Formula, System, Functional, Remark, Initial-state O 1s core-level binding energy shift relative to the O average in the defect-free film [eV], "Initial-state contribution to the O 1s binding energy shift, referenced to the same atom with no defect present [eV]"
amorphous InZnO_x (In/Zn = 1/3), "O atom (bonded to 4 Zn; 2.84 Å from the defect) at an O vacancy holding one H (charge -1; as H on metal; the missing O was bonded to 2 In and 2 Zn; nearest metals Zn at 1.9 Å, In at 1.9 Å, Zn at 2.1 Å, In at 2.4 Å and Zn at 2.7 Å)", DFT-r2SCAN, "not checked against measurements; a learned potential made the glass; it may ionize in a larger cell; metals trap two of the electrons, and in HSE06 such forms are almost never as stable as charge +1; without the cell's charged background, about 0.2 eV higher per unit of positive charge; with the core hole its sign may differ", -0.32, -0.02
amorphous InGaO_x (In/Ga = 3/1), "O atom (bonded to 2 In and 1 Ga; 2.93 Å from the defect) at an O vacancy (charge +2; the missing O was bonded to 2 In and 2 Ga; nearest metals Ga at 2.0 Å, Ga at 2.1 Å, In at 2.6 Å, In at 2.7 Å and In at 3.6 Å)", DFT-r2SCAN, "not checked against measurements; a learned potential made the glass; without the cell's charged background, about 0.2 eV higher per unit of positive charge; with the core hole its sign may differ", -0.19, 0.06
amorphous InGaO_x (In/Ga = 1/2), "O atom (bonded to 1 In and 2 Ga; 3.10 Å from the defect) at interstitial H (charge +1; as a hydroxyl; nearest metals Ga at 2.4 Å, Ga at 2.5 Å, In at 2.5 Å, Ga at 2.6 Å and In at 2.8 Å)", DFT-r2SCAN, "not checked against measurements; a learned potential made the glass; without the cell's charged background, about 0.2 eV higher per unit of positive charge; with the core hole its sign may differ", -0.18, 0.03
amorphous In-Ga-Zn oxide (In:Ga:Zn = 3:1:2), "O atom (bonded to 2 In, 1 Ga and 1 Zn; 3.78 Å from the defect) at interstitial H (charge -1; as H on metal; nearest metals Zn at 1.7 Å, In at 1.9 Å, In at 2.2 Å, In at 2.8 Å and In at 3.2 Å)", DFT-r2SCAN, "not checked against measurements; a learned potential made the glass; usually not the lowest form at this charge; without the cell's charged background, about 0.2 eV higher per unit of positive charge; with the core hole its sign may differ", -0.37, -0.19
a-InGaZnO (In:Ga:Zn = 4:1:1), "O atom (bonded to 2 In, 1 Ga and 1 Zn; 3.40 Å from the defect) at an O vacancy holding one H (charge +1; as H on metal; the missing O was bonded to 2 In, 1 Ga and 1 Zn; nearest metals Ga at 1.6 Å, Zn at 2.1 Å, In at 2.4 Å, In at 2.5 Å and Ga at 3.2 Å)", DFT-r2SCAN, "not checked against measurements; a learned potential made the glass; without the cell's charged background, about 0.2 eV higher per unit of positive charge; with the core hole its sign may differ", 0.68, 0.13
amorphous InZnO_x (In/Zn = 2/1), "O atom (bonded to 3 In and 1 Zn; 3.43 Å from the defect) at an O vacancy holding one H (charge +1; as H on metal; the missing O was bonded to 2 In and 2 Zn; nearest metals Zn at 1.8 Å, Zn at 2.0 Å, In at 2.1 Å, In at 3.0 Å and In at 3.7 Å)", DFT-r2SCAN, "not checked against measurements; a learned potential made the glass; includes a lasting rearrangement of the glass; without the cell's charged background, about 0.2 eV higher per unit of positive charge; with the core hole its sign may differ", 0.10, -0.08
amorphous Ga-Zn oxide (Ga:Zn = 1:2), "O atom (bonded to 1 Ga and 2 Zn; 3.30 Å from the defect) at an O vacancy (charge +2; the missing O was bonded to 4 Zn; nearest metals Zn at 2.2 Å, Zn at 2.6 Å, Zn at 2.8 Å, Ga at 3.1 Å and Zn at 3.3 Å)", DFT-r2SCAN, "not checked against measurements; a learned potential made the glass; includes a lasting rearrangement of the glass; without the cell's charged background, about 0.2 eV higher per unit of positive charge; with the core hole its sign may differ", 0.24, 0.24
a-InGaZnO (In:Ga:Zn = 3:1:1), "O atom (bonded to 2 In and 2 Zn; 2.85 Å from the defect) at an O vacancy (charge 0; the missing O was bonded to 1 In and 2 Ga; nearest metals In at 1.5 Å, Ga at 1.6 Å, Ga at 2.4 Å, Zn at 2.7 Å and In at 3.4 Å)", DFT-r2SCAN, not checked against measurements; a learned potential made the glass; with the core hole its sign may differ, 0.64, 0.11
amorphous Ga-Zn oxide (Ga:Zn = 1:1), "O atom (bonded to 1 Ga and 2 Zn; 3.16 Å from the defect) at interstitial H (charge -1; as H on metal; nearest metals Zn at 1.6 Å, Zn at 1.8 Å, Ga at 2.9 Å, Zn at 3.2 Å and Zn at 3.3 Å)", DFT-r2SCAN, "not checked against measurements; a learned potential made the glass; usually not the lowest form at this charge; without the cell's charged background, about 0.2 eV higher per unit of positive charge; with the core hole its sign may differ", -0.49, -0.19
amorphous InGaO_x (In/Ga = 1/5), "O atom (bonded to 3 Ga; 2.83 Å from the defect) at an O vacancy holding one H (charge -1; as H on metal; the missing O was bonded to 1 In and 2 Ga; nearest metals In at 1.8 Å, Ga at 2.0 Å, Ga at 2.2 Å, Ga at 3.3 Å and Ga at 3.5 Å)", DFT-r2SCAN, "not checked against measurements; a learned potential made the glass; metals trap two of the electrons, and in HSE06 such forms are almost never as stable as charge +1; without the cell's charged background, about 0.2 eV higher per unit of positive charge; with the core hole its sign may differ", -0.09, -0.13
a-InGaZnO (In:Ga:Zn = 2:3:1), "O atom (bonded to 1 In and 2 Ga; 2.52 Å from the defect) at an O vacancy holding two H (charge +2; as one H on metal and a hydroxyl; the missing O was bonded to 2 In and 1 Ga; nearest metals Ga at 1.8 Å, In at 2.1 Å, In at 2.5 Å, Ga at 2.9 Å and Zn at 3.1 Å)", DFT-r2SCAN, "not checked against measurements; a learned potential made the glass; without the cell's charged background, about 0.2 eV higher per unit of positive charge; with the core hole its sign may differ", 0.20, 0.49
amorphous InZnO_x (In/Zn = 5/1), "O atom (bonded to 3 In; to 4 In without the defect; 1.76 Å from the defect) at an O vacancy (charge +2; the missing O was bonded to 3 In; nearest metals In at 1.9 Å, In at 2.1 Å, In at 3.0 Å, In at 3.6 Å and In at 3.7 Å)", DFT-r2SCAN, "not checked against measurements; a learned potential made the glass; includes a lasting rearrangement of the glass; without the cell's charged background, about 0.2 eV higher per unit of positive charge; with the core hole its sign may differ", -0.20, -0.44
amorphous GaZnO_x (Ga/Zn = 1/5), "O atom (bonded to 1 Ga and 2 Zn; 3.36 Å from the defect) at interstitial H (charge -1; as H on metal; nearest metals Zn at 1.7 Å, Zn at 1.8 Å, Zn at 2.9 Å, Zn at 3.0 Å and Ga at 3.1 Å)", DFT-r2SCAN, "not checked against measurements; a learned potential made the glass; usually not the lowest form at this charge; without the cell's charged background, about 0.2 eV higher per unit of positive charge; with the core hole its sign may differ", -0.05, -0.12
a-InGaZnO (In:Ga:Zn = 2:1:3), "O atom (bonded to 2 In and 2 Zn; 2.68 Å from the defect) at an O vacancy holding two H (charge 0; as two H on metals; the missing O was bonded to 1 Ga and 3 Zn; nearest metals Zn at 1.9 Å, Zn at 2.0 Å, Zn at 2.5 Å, Ga at 3.2 Å and Zn at 3.3 Å)", DFT-r2SCAN, not checked against measurements; a learned potential made the glass; with the core hole its sign may differ, -0.48, -0.14
non-crystalline Ga2O3, "O atom (bonded to 3 Ga; 2.71 Å from the defect) at an O vacancy with one H 3.0 Å away (charge -1; as H on metal; the missing O was bonded to 3 Ga; the metals nearest to the vacant site are Ga at 1.0 Å, Ga at 1.8 Å, Ga at 2.5 Å, Ga at 3.0 Å and Ga at 3.2 Å)", DFT-r2SCAN, "not checked against measurements; a learned potential made the glass; metals trap two of the electrons; includes a lasting rearrangement of the glass; without the cell's charged background, about 0.2 eV higher per unit of positive charge; with the core hole its sign may differ", 0.41, -0.39
amorphous InZnO_x (In/Zn = 1/2), "O atom (bonded to 1 In and 3 Zn; to 4 Zn without the defect; 2.73 Å from the defect) at an O vacancy (charge +2; the missing O was bonded to 3 In and 1 Zn; nearest metals In at 2.2 Å, Zn at 2.2 Å, In at 2.5 Å, In at 2.5 Å and Zn at 3.2 Å)", DFT-r2SCAN, "not checked against measurements; a learned potential made the glass; includes a lasting rearrangement of the glass; without the cell's charged background, about 0.2 eV higher per unit of positive charge; with the core hole its sign may differ", 0.65, 0.43
amorphous In-Ga-Zn oxide (In:Ga:Zn = 3:2:1), "O atom (bonded to 2 Ga and 1 Zn; 3.29 Å from the defect) at an O vacancy holding one H (charge -1; as H on metal; the missing O was bonded to 2 In, 1 Ga and 1 Zn; nearest metals Ga at 1.9 Å, Zn at 2.1 Å, In at 2.2 Å, In at 2.4 Å and In at 3.6 Å)", DFT-r2SCAN, "not checked against measurements; a learned potential made the glass; it may ionize in a larger cell; metals trap two of the electrons, and in HSE06 such forms are almost never as stable as charge +1; without the cell's charged background, about 0.2 eV higher per unit of positive charge; with the core hole its sign may differ", -0.10, -0.07
a-InGaZnO (In:Ga:Zn = 5:1:6), "O atom (bonded to 1 In, 1 Ga and 2 Zn; 3.54 Å from the defect) at interstitial H (charge +1; as a hydroxyl; nearest metals Zn at 2.4 Å, Ga at 2.6 Å, Zn at 2.6 Å, Zn at 2.7 Å and In at 2.8 Å)", DFT-r2SCAN, "not checked against measurements; a learned potential made the glass; without the cell's charged background, about 0.2 eV higher per unit of positive charge; with the core hole its sign may differ", 0.31, 0.30
amorphous In-Ga-Zn oxide (In:Ga:Zn = 1:1:4), "O atom (bonded to 1 Ga and 2 Zn; 3.06 Å from the defect) at an O vacancy with one H 4.2 Å away (charge -1; as H on metal; the missing O was bonded to 4 Zn; the metals nearest to the vacant site are Zn at 1.5 Å, Zn at 1.7 Å, In at 2.1 Å, Zn at 2.7 Å and Zn at 3.3 Å)", DFT-r2SCAN, "not checked against measurements; a learned potential made the glass; it may ionize in a larger cell; metals trap two of the electrons, and in HSE06 such forms are almost never as stable as charge +1; without the cell's charged background, about 0.2 eV higher per unit of positive charge; with the core hole its sign may differ", -0.12, 0.01
non-crystalline In2O3, "O atom (bonded to 4 In; 3.07 Å from the defect) at interstitial H (charge -1; as a hydroxyl; nearest metals In at 2.3 Å, In at 2.6 Å, In at 2.7 Å, In at 2.9 Å and In at 3.0 Å)", DFT-r2SCAN, "not checked against measurements; a learned potential made the glass; metals trap two of the electrons, and in HSE06 such forms are almost never as stable as charge +1; includes a lasting rearrangement of the glass; without the cell's charged background, about 0.2 eV higher per unit of positive charge; with the core hole its sign may differ", -0.08, 0.07
a-InGaZnO (In:Ga:Zn = 1:2:1), "O atom (bonded to 1 In, 1 Ga and 2 Zn; 3.62 Å from the defect) at an O vacancy holding one H (charge -1; as H on metal; the missing O was bonded to 2 Ga and 1 Zn; nearest metals Ga at 1.4 Å, Ga at 2.1 Å, Zn at 2.6 Å, Ga at 2.9 Å and Ga at 3.1 Å)", DFT-r2SCAN, "not checked against measurements; a learned potential made the glass; it may ionize in a larger cell; metals trap two of the electrons, and in HSE06 such forms are almost never as stable as charge +1; without the cell's charged background, about 0.2 eV higher per unit of positive charge; with the core hole its sign may differ", -0.05, 0.06
non-crystalline InGaZnO4, "O atom (bonded to 2 In, 1 Ga and 1 Zn; 3.05 Å from the defect) at an O vacancy holding one H (charge -1; as H on metal; the missing O was bonded to 2 Ga and 1 Zn; nearest metals Ga at 1.5 Å, Ga at 1.5 Å, Zn at 2.0 Å, Zn at 3.8 Å and In at 3.8 Å)", DFT-r2SCAN, "not checked against measurements; a learned potential made the glass; metals trap two of the electrons, and in HSE06 such forms are almost never as stable as charge +1; without the cell's charged background, about 0.2 eV higher per unit of positive charge; with the core hole its sign may differ", 0.26, 0.02
a-InGaZnO (In:Ga:Zn = 10:1:1), "O atom (bonded to 4 In; to 3 In without the defect; 3.15 Å from the defect) at interstitial H (charge -1; as a hydroxyl; nearest metals Ga at 2.4 Å, In at 2.6 Å, In at 2.7 Å, In at 2.7 Å and In at 3.2 Å)", DFT-r2SCAN, "not checked against measurements; a learned potential made the glass; metals trap two of the electrons, and in HSE06 such forms are almost never as stable as charge +1; includes a lasting rearrangement of the glass; without the cell's charged background, about 0.2 eV higher per unit of positive charge; with the core hole its sign may differ", 0.09, 0.26
amorphous In-Ga oxide (In:Ga = 1:1), "O atom (bonded to 2 In and 1 Ga; 3.41 Å from the defect) at an O vacancy (charge +2; the missing O was bonded to 1 In and 2 Ga; nearest metals In at 2.4 Å, Ga at 2.9 Å, In at 3.3 Å, Ga at 3.4 Å and Ga at 3.5 Å)", DFT-r2SCAN, "not checked against measurements; a learned potential made the glass; includes a lasting rearrangement of the glass; without the cell's charged background, about 0.2 eV higher per unit of positive charge; with the core hole its sign may differ", -0.22, -0.23
a-InGaZnO (In:Ga:Zn = 1:4:1), "O atom (bonded to 3 Ga; 3.47 Å from the defect) at interstitial H (charge -1; as H on metal; nearest metals Ga at 1.7 Å, Zn at 1.9 Å, Zn at 2.6 Å, Ga at 3.1 Å and Ga at 3.3 Å)", DFT-r2SCAN, "not checked against measurements; a learned potential made the glass; usually not the lowest form at this charge; without the cell's charged background, about 0.2 eV higher per unit of positive charge; with the core hole its sign may differ", 0.62, 0.04
amorphous InZnO_x (In/Zn = 1/5), "O atom (bonded to 2 In and 2 Zn; 2.90 Å from the defect) at an O vacancy holding one H (charge +1; as H on metal; the missing O was bonded to 4 Zn; nearest metals Zn at 1.9 Å, Zn at 1.9 Å, Zn at 2.1 Å, Zn at 2.6 Å and Zn at 3.2 Å)", DFT-r2SCAN, "not checked against measurements; a learned potential made the glass; without the cell's charged background, about 0.2 eV higher per unit of positive charge; with the core hole its sign may differ", 0.36, 0.17
amorphous GaZnO_x (Ga/Zn = 2/1), "O atom (bonded to 2 Ga and 1 Zn; 2.70 Å from the defect) at an O vacancy with one H 4.1 Å away (charge -1; as H on metal; the missing O was bonded to 2 Ga and 1 Zn; the metals nearest to the vacant site are Zn at 1.3 Å, Ga at 1.4 Å, Ga at 2.5 Å, Ga at 3.3 Å and Ga at 3.7 Å)", DFT-r2SCAN, "not checked against measurements; a learned potential made the glass; metals trap two of the electrons; includes a lasting rearrangement of the glass; without the cell's charged background, about 0.2 eV higher per unit of positive charge; with the core hole its sign may differ", 0.00, -0.33
a-InGaZnO (In:Ga:Zn = 2:1:1), "O atom (bonded to 1 In, 2 Ga and 1 Zn; 3.85 Å from the defect) at interstitial H (charge -1; as H on metal; nearest metals In at 1.8 Å, Ga at 1.9 Å, Ga at 2.7 Å, Ga at 3.2 Å and In at 3.2 Å)", DFT-r2SCAN, "not checked against measurements; a learned potential made the glass; the structure isn't a minimum in HSE06; usually not the lowest form at this charge; includes a lasting rearrangement of the glass; without the cell's charged background, about 0.2 eV higher per unit of positive charge; with the core hole its sign may differ", -0.28, -0.34
amorphous GaZnO_x (Ga/Zn = 5/1), "O atom (bonded to 2 Ga; 3.72 Å from the defect) at an O vacancy with one H 4.0 Å away (charge +1; as H on metal; the missing O was bonded to 3 Ga; the metals nearest to the vacant site are Ga at 1.7 Å, Ga at 2.1 Å, Ga at 2.4 Å, Ga at 3.0 Å and Ga at 3.4 Å)", DFT-r2SCAN, "not checked against measurements; a learned potential made the glass; includes a lasting rearrangement of the glass; without the cell's charged background, about 0.2 eV higher per unit of positive charge; with the core hole its sign may differ", -0.57, 0.01